{"formula": "hexagonal Al2As2Sr", "sg": "#194", "xc": "DFT-PBEsol", "volume [Å3/atom]": 24.3}
{"formula": "tetragonal FePt2W", "sg": "#123", "xc": "DFT-r2SCAN", "volume [Å3/atom]": 14.6}
{"formula": "monoclinic Ge4La6PdPt3", "sg": "#5", "xc": "DFT-PBEsol", "volume [Å3/atom]": 24.5}
{"formula": "hexagonal Co6HfSi6", "sg": "#191", "xc": "DFT-r2SCAN", "volume [Å3/atom]": 11.7}
{"formula": "tetragonal AsBi3Hf4Sc4", "sg": "#107", "xc": "DFT-r2SCAN", "volume [Å3/atom]": 23.0}
{"formula": "tetragonal As2In4PSb", "sg": "#121", "xc": "DFT-r2SCAN", "volume [Å3/atom]": 29.3}
{"formula": "monoclinic Pd2Pt2Sn", "sg": "#12", "xc": "DFT-PBEsol", "volume [Å3/atom]": 15.7}
{"formula": "OsHBrCl5", "sg": "Cm", "xc": "r2SCAN+D3(BJ)", "volume [Å3/atom]": 24.0}